Computed values

HSE06 on r²SCAN+rVV10 geometries gives a free-standing (010) film of 6 cation layers cut from monoclinic (P21/c) HfO2 (with 1 HCl taken up on each face per 26 Å² cell) (remark: not checked against measurements; sensitive to the arrangement of H; the k-mesh can miss a band edge) an ionization energy averaged over both surfaces of 8.64 eV, a depth of the conduction band minimum below the vacuum level, averaged over both faces of 3.28 eV and a calculated E_gap (counting any surface states) of 5.36 eV.

one-shot HSE06 on r²SCAN+rVV10 orbitals and geometries predicts that a vacuum-separated ZrO₂ (010) slab containing 6 cation planes and constructed from the antipolar orthorhombic structure (space group Pbca) (indexed on a 10.1 × 5.3 × 5.1 Å cell, at +3% biaxial strain, bare) (remark: not checked against measurements; it may have no barrier to the lower form; only metastable; the k-mesh can miss a band edge) has an ionization energy averaged over both surfaces of 8.92 eV, a depth of the conduction band minimum below the vacuum level, averaged over both faces of 3.55 eV and a calculated E_gap (counting any surface states) of 5.37 eV.

r²SCAN+rVV10 gives a free-standing (100) film of 6 cation layers cut from antipolar orthorhombic (Pbca) Hf0.5Zr0.5O2 (indexed on a 10.0 × 5.2 × 5.1 Å cell, Hf and Zr in alternate planes, at +3% biaxial strain, bare) (remark: the same calculation in HSE06 missed its lab check; the k-mesh can miss a band edge) an ionisation energy from the bulk band edge (mean of both faces) of 7.97 eV.